Cu1 Ge1 P3 Si1 (space group Cm) was studied in DFT (PBEsol), where its volume equals 18.3 Å³/atom.
V(Ta)^0 (13-fold site) in a sheet of Se1 Ta2 (54-site supercell) was studied in optB88-vdW, where its density of states within about 0.4 eV of the Fermi level equals 0.526 states/eV per atom.
Al1 Au2 Hf1 (space group P63/mmc) was studied in DFT (PBEsol) (remark: without LO-TO splitting), where its highest zone-center phonon frequency equals 293 cm-1.
Within r2SCAN meta-GGA, Ag3 Au1 La4 Si4 (space group Imm2) is found to have a density of states within about 0.4 eV of the Fermi level of 0.446 states/eV per atom, a shear modulus (Hill average) of 45.44 GPa, a Young's modulus (Hill average) of 115.4 GPa, a Poisson's ratio (Hill average) of 0.270, a longitudinal speed of sound in a polycrystal of 4.547 km/s and a transverse speed of sound in a polycrystal of 2.553 km/s.
Zn(Al) (site 2 of 3) in ordered In0.4Al0.6P (space group Cm) (sublattice concentration 1/9) was studied in HSE06 hybrid DFT (remark: doubtful: it includes the strain energy of another functional's geometry), where its substitution energy equals 1.99 eV.
Within DFT (PBEsol), Li(Ag) (next to 9 Ag and 1 Sc) in Ag5 Sc1 (space group P4/mmm) (sublattice concentration 1/20) is found to have a density of states within about 0.4 eV of the Fermi level of 0.447 states/eV per atom.
Hg2 In3 Li3 S8 (space group P-4) was studied in r2SCAN meta-GGA, where its bulk modulus equals 44 GPa.
Within r2SCAN meta-GGA, V(In)^0 (site 2 of 4) in Ca1 In9 La2 (space group P4/mmm) (24-site supercell) is found to have a density of states within about 0.4 eV of the Fermi level of 0.527 states/eV per atom.
Within r2SCAN meta-GGA, Pd1 V1(110) surface (space group Pnma) (d_slab = 5.9 Å) (remark: doubtful: the cells may be in different spin or electronic states, so their differences needn't come from the stated change) is found to have a work function of 4.24 eV.
Within HSE06 hybrid DFT, Cu1 In1 Sn1(101) surface (space group P42/mmc) (d_slab = 10.9 Å) (remark: doubtful: it includes the strain energy of another functional's geometry) is found to have a surface energy of 0.60 J/m2.
Within r2SCAN+SOC, Ag1 Mg1 Sr1 (space group P4/nmm) (remark: doubtful: it includes the strain energy of another functional's geometry) is found to have a formation energy of -0.22 eV/atom.
Nb(Si) in alpha-iron disilicide (sublattice concentration 1/16) was studied in HSE06 hybrid DFT (remark: doubtful: it includes the strain energy of another functional's geometry), where its substitution energy equals 1.58 eV.
Within HSE06 hybrid DFT, Ag substituting for W in hP12-WB2 (space group P63/mmc) (1 in 16) is found to have a density of states within about 0.4 eV of the Fermi level of 0.201 states/eV per atom.
Within r2SCAN meta-GGA, As2 Ti1 W1 (space group Pmc21) is found to have a lattice constant a of 3.421 Å, a lattice constant b of 6.404 Å, a lattice constant c of 6.094 Å, a density of 9.489 g/cm³, a mean distance to the nearest neighbour of 2.506 Å and a mean distance from Ti to its 8 nearest neighbours of 2.699 Å.
Te substituting for Ge (site 2 of 2) in 4H-Ge (space group P63/mmc) (1 in 72) was studied in HSE06 hybrid DFT, where its calculated widest gap near the Fermi level equals 0.361 eV.
ordered CdS0.5Se0.5 (space group Pmmn) was studied in r2SCAN meta-GGA, where its volume equals 21.6 Å³/atom.
Within r2SCAN meta-GGA, Zn(Ni) (4-fold site) in Ge4 Ni3 Pt1 Sr2 (space group C222) (sublattice concentration 1/9) is found to have a substitution energy of 0.08 eV.
The (110) surface of HfTiMoCu (space group P4mm) (9.1 Å film) was studied in DFT-LDA, where its density of states within about 0.2 eV of the Fermi level equals 1.005 states/eV per atom.
ordered GaP0.5Sb0.5(11-20) surface (space group P3m1) (d_slab = 8.1 Å) was studied in r2SCAN meta-GGA, where its ionization energy equals 5.15 eV.
Within DFT-LDA, Al4 Ga2 Pd1 Y1 (space group P4/mmm) is found to have a density of states within about 0.4 eV of the Fermi level of 0.222 states/eV per atom.
Within r2SCAN meta-GGA, V(S)^0 (site 2 of 3) in Cd5 S4 Se2 Zn1 (space group Pmm2) (24-site supercell) is found to have a mean outward shift of the defect site's first shell of neighbours of -0.288 Å and a largest shift of a host atom of 0.550 Å.
Within HSE06 hybrid DFT, O(F) in Al1 F6 Mn1 Tl1 (space group P312) (sublattice concentration 1/18) is found to have a lattice constant a of 5.289 Å, a lattice constant c of 6.114 Å, a mean distance from the doped site to its nearest neighbour of 1.745 Å and a change in volume per atom of -1.398 %.
The (110) surface of ScAuZnIn (space group F-43m) (11.7 Å film) was studied in HISS+SOC, where its calculated band gap equals 0.00 eV.
Within r2SCAN meta-GGA, I8 Li4 Pb1 Sn1 (space group P-1) (remark: doubtful: it includes the strain energy of another functional's geometry) is found to have a formation energy of -1.17 eV/atom.